- clean GaAs(110), reaction GaCl3(g) → GaCl2* + Cl* (dissociative adsorption; GaCl2 goes to the As atom and Cl to the Ga atom) at two bonded surface atoms (bare Ga and bare As), 1.35 nm² cell: r²SCAN+rVV10 Ga-As distance at the transition state (a bond that the reaction forms) 2.35 Å, Cl-Ga distance at the transition state (a bond that the reaction forms) 2.24 Å, Ga-Cl distance at the transition state (a bond that the reaction breaks) 3.15 Å, lower bound on the transition state's imaginary frequency 64 cm-1